Calculated properties

1. the reaction AlH(Me-amd)* → Al(Me-amd)* + H* on Al-terminated NiAl(100), Me-amd: N,N'-dimethylacetamidinate: r²SCAN+rVV10//rev-vdW-DF2 (remark: this method puts whole depositions too far uphill) reaction energy (each species adsorbed separately) -0.13 eV